According to RPBE//rev-vdW-DF2, MoO2Br2* → MoOBr2* + O* on Mo(110) precovered with 8.0 O/nm² (simulation cell of 1.12 nm² in the surface plane) (remark: the layer rearranges into a higher form than its reference, and a lower one may exist; it may split as it lands; the barrier may be far too high, as the path may not begin at the reactant's lowest pose; the saddle has no imaginary mode on a rigid slab) has an activation barrier relative to the adsorbed reactant of 0.48 eV.
At the RPBE//rev-vdW-DF2 level, the elementary step CH3I* + * → CH3* + I* on tetragonal MoSi2(112) with Si termination shows an activation barrier relative to the adsorbed reactant of 0.57 eV and a transition-state energy referenced to the vapour-phase reactant of 0.55 eV.
According to RPBE//rev-vdW-DF2, CCHCCHC* dissociation into CCHC* and CHC* on Ru(0001) has an activation barrier relative to the adsorbed reactant of 1.20 eV.
At the r2SCAN+rVV10//rev-vdW-DF2 level, MoN(CO)* → Mo(CO)* + N* on the Mo/N-terminated β-Mo2N(001) surface (remark: the same calculation in rev-vdW-DF2 missed its lab check; the saddle has no imaginary mode on a rigid slab) shows an activation barrier relative to the adsorbed reactant of 0.74 eV.